Simulation summary

Calculations on a sheet of Sb6S4Te5 (Cm) (1 layer) with HSE06+D3(BJ) yield an average electron effective mass of 0.17 m0.

With DFT-LDA, we obtain for SnCd2HgS4 (I-4) an average electron effective mass of 0.34 m0.

With LAK, we obtain for Y2NbVO8 (I-4m2) an average electron effective mass of 1.40 m0.

Calculations on Cs2SiH6 (Fm-3m, #225) with N12 yield an average electron effective mass of 0.45 m0.